In substituting for Mg in Mg4CuGa [I422] (1 in 16) was studied in HISS, where its mean density of states in a window of roughly ±0.4 eV centred on E_F equals 0.314 states/eV per atom. Within r²SCAN, B substituting for C (site 2 of 3) in Hf4Zr3C3N4 [Cm] (1 in 9) is found to have a substitution energy E_sub of 1.07 eV. Within GGA-PBEsol, MgPt2Ga [P63/mmc] (remark: without LO-TO splitting) is found to have a top zone-centre optical mode of 266 cm^-1. Within GGA-PBEsol, monoclinic AgYSrSe₃ [P2₁/m] is found to have a directional harmonic mean hole mass ⟨1/m_h*⟩⁻¹ of 0.533 m_0, a modulus of rigidity (Hill average) of 25.84 GPa, an E_Hill of 65.81 GPa, a Poisson's ratio (Hill) of 0.273 and an aggregate compressional wave velocity V_P of 3.811 km s⁻¹. A Vac_Te⁰ center (next to 4 Mg) in trigonal Zn₃Mg₃S₄Te₂ [P3m1] (36-site supercell) was studied in HSE12s, where its calculated widest DOS gap near the Fermi level E_F equals 1.100 eV and its calculated occupied-unoccupied gap equals 1.100 eV. A Pd_Ti⁰ center in cubic PdIrTi₆ [Pm-3] (32-atom cell, chemical potentials of the pure elements) was studied in PET-OMat-S (machine-learned potential), where its E_form equals -0.52 eV. Bi substituting for S in zinc-blende BeS [F-43m] (1 in 27) was studied in HISS, where its calculated widest DOS gap near the Fermi level E_F equals 2.219 eV, its calculated occupied-unoccupied gap equals 0.000 eV, its cell spin magnetic moment equals 1 μB and its largest on-site spin moment equals 0.200 μB. In the lab, undoped BeS (F-43m) shows a band gap of 5.5 eV. a (100)-oriented monoclinic Pd₂Co surface [C2/m] (film thickness 9.7 Å) was studied in r²SCAN, where its mean density of states in a window of roughly ±0.2 eV centred on E_F equals 0.796 states/eV per atom, its spin polarization P close to the Fermi level equals -67.45 % and its largest on-site spin moment equals 2.272 μB. Within GGA-PBEsol, Sn substituting for In (9-fold site) in AgIn5 [I4/mcm] (1 in 20) (remark: doubtful) is found to have a substitution energy E_sub of 0.08 eV. Within DD-r²SCANH, a Sb_S center (site 2 of 4) in trigonal SnHf₃S₄Se₄ [P3m1] (substitution level 1/12) is found to have a calculated occupied-unoccupied gap of 0.000 eV. Co4PtNi [P6/mmm] was studied in HSE12s (remark: doubtful: the cells may be in different spin or electronic states, so their differences needn't come from the stated change), where its mean density of states in a window of roughly ±0.2 eV centred on E_F equals 0.326 states/eV per atom, its spin polarization P close to the Fermi level equals -33.95 % and its largest on-site spin moment equals 2.317 μB. Within GGA-PBEsol, a (100)-oriented tetragonal Al₂AgZr₂ surface [P4/mbm] (film thickness 6.6 Å) is found to have a calculated VBM–CBM gap of 0.00 eV. trigonal Pt₃S₂Se₂Te₂ [P3m1] was studied in OFR2, where its mean density of states in a window of roughly ±0.4 eV centred on E_F equals 0.320 states/eV per atom. A Vac_I⁰ center in a sheet of MnMg₂I₆ (36-site supercell) was studied in optPBE-vdW, where its cell spin magnetic moment equals 19 μB and its largest on-site spin moment equals 4.217 μB. a (010)-oriented orthorhombic PdSr₂O₄ surface [Pbam] (film thickness 14.6 Å) was studied in HSE, where its calculated lowest direct band-gap energy E_dir equals 2.345 eV. Within r²SCAN, a (10-10) film of Zr6Ga2Al (about 13 Å thick (on the ordered crystal's own axes), with In for the outermost Ga) is found to have an electron work function of 3.94 eV.